Within r²SCAN, Rh substituting for Co in L12 TiCo3 (space group Pm-3m) (1 in 24) (remark: doubtful) is found to have a substitution energy E$_{sub}$ of -0.76 eV. A film with its surfaces parallel to the (11-20) planes of InAgSe$_2$ (film thickness ~9 Å, plane indexed on the ordered lattice, S replacing the outermost Se atoms) was studied in GGA-PBEsol, where its theoretical E$_g$ equals 0.66 eV. Within GGA-PBEsol, Zn$_3$Au$_3$Ca (space group P6$_3$/m) is found to have an enthalpy of formation of -0.35 eV atom⁻¹. The (0 0 1) surface plane of PtCo (space group P4/nmm) (7.2 Å thick) was studied in DFT-LDA (remark: doubtful: it includes the strain energy of another functional's geometry), where its E$_{surf}$ equals 2.38 J/m2. Within GGA-PBEsol, the neutral B self-interstitial in PbBAsO$_5$ (space group P3$_1$) (24-atom supercell, elemental reference states) is found to have a formation energy of -1.37 eV. Substitutional Na on the Ca site in Al$_2$LaCaSi$_2$ (space group P-3m1) (1/4 substitution) was studied in r2SCAN+D3(BJ), where its mean density of states in a window of roughly ±0.4 eV centred on E$_F$ equals 0.406 states/eV per atom. Au substituting for Si in beta-Y2Si2O7 (space group C2/m) (1 in 6) was studied in r2SCAN-L, where its theoretical widest band gap in the vicinity of the Fermi level equals 2.502 eV and its theoretical electronic gap between occupied and empty levels equals 0.574 eV. Within GGA-PBEsol, the (1 0 0) surface plane of ZnBa$_4$O (space group Cmcm) (10.2 Å thick) is found to have a mean density of states in a window of roughly ±0.2 eV centred on E$_F$ of 0.916 states/eV per atom.